First-principles data

PET-MAD-S 1.6 (machine-learned potential) run on rock-salt RbF (space group Fm-3m), -3% biaxial strain in the (110) plane, other dimensions held finished: E(ε) − E(0) = 10.24 meV atom⁻¹, mean in-plane stress σ∥ (positive = tensile) = -2.625 GPa
EAM (force field) run on PtPdAu2 (space group P2/m), +1% uniaxial strain along [001] finished: E(ε) − E(0) = 0.434 meV atom⁻¹, uniaxial stress (tension positive) = 0.872 GPa